DFT results

| compound | case | functional | volume [Å³/atom] |
|---|---|---|---|
| chalcopyrite cadmium tin arsenide | under biaxial strain of +1.5% in the (001) plane | mBEEF | 29 |